{"formula": "bare RuAl(110) surface", "case": "surface Ru atom (bonded to 6 Al and 4 Ru, and to N of the adsorbate; 0.2 Å above the adsorbate-free surface's top heavy atom) beside intact adsorbed NMe3, coverage 1.00 × 10¹⁴ cm⁻²", "xc": "r²SCAN ΔSCF on r²SCAN+rVV10 geometries", "remark": "its lab check passed, but had no case like this", "Ru 3d5/2 binding energy shift relative to the substrate peak [eV]": 0.19, "Ru 3d5/2 initial-state shift vs. the substrate line [eV]": 0.32, "relaxation contribution to the Ru 3d5/2 chemical shift with respect to the substrate peak [eV]": -0.13}